Computed values

Q: What does HSE give for Au$_{Cu}$ in CuIr$_{7}$ (Fm$\bar{3}$m, #225) (site fraction 1/4)?
A: The density of states within about 0.4 eV of the Fermi level is 0.813 states/eV per atom.

Task: estimate the AM05 result for Br$_{B}$ in CrB-type nickel monoboride (site fraction 1/12).
Answer: density of states within about 0.4 eV of the Fermi level 0.416 states/eV per atom

Q: What does r2SCAN+rVV10 give for CoFeNi$_{5}$Pd$_{2}$ (Cm, #8)?
A: The density of states within about 0.4 eV of the Fermi level is 0.849 states/eV per atom, the spin polarisation near the Fermi level is -69.15 %, the largest spin moment on one atom is 3.220 μB and the energy of mixing from Co2Pd2Ni5 and Fe2Pd2Ni5 in the C2/m structure is -3.688 meV/atom.

Task: estimate the r²SCAN result for neutral v$_{Al}$ (8-fold site) in Al$_{2}$Cu$_{3}$Ni$_{3}$ (R3m, #160) (simulation box of 32 atoms).
Answer: density of states within about 0.4 eV of the Fermi level 0.564 states/eV per atom

Q: What does SG4 give for Au$_{Ti}$ in AlCTi$_{3}$ (C2/m, #12) (site fraction 1/21)?
A: The density of states within about 0.4 eV of the Fermi level is 0.703 states/eV per atom.

Q: What does r2SCAN+D3(BJ) give for neutral Ti$_{Zr}$ (site 3 of 4) in N$_{4}$Ti$_{3}$Zr$_{5}$ (Pmm2, #25) (simulation box of 36 atoms)?
A: The density of states within about 0.4 eV of the Fermi level is 0.498 states/eV per atom.

Task: estimate the optB88-vdW result for BaIn$_{6}$Pt$_{4}$ (P$\bar{6}$m2, #187).
Answer: density of states within about 0.4 eV of the Fermi level 0.367 states/eV per atom

Q: What does HSE give for C$_{9}$Mo$_{16}$Nb$_{2}$ (Cm, #8) (distant dopant pair)?
A: The density of states within about 0.4 eV of the Fermi level is 0.466 states/eV per atom.

Q: What does HSE give for CrRhTi$_{2}$ (P4/mmm, #123)?
A: The density of states within about 0.4 eV of the Fermi level is 0.627 states/eV per atom.

Q: What does rSCAN give for B$_{4}$Ni$_{5}$Pd$_{3}$ (Cm, #8)?
A: The density of states within about 0.4 eV of the Fermi level is 0.425 states/eV per atom.

Q: What does HISS give for AlBBiGa$_{4}$N$_{4}$Sb (Cm, #8)?
A: The density of states within about 0.4 eV of the Fermi level is 0.188 states/eV per atom.

Q: What does HSE give for Pb$_{Al}$ in Ti$_{3}$Al (trititanium aluminide) (I4/mmm, #139) (site fraction 1/9)?
A: The density of states within about 0.4 eV of the Fermi level is 0.650 states/eV per atom.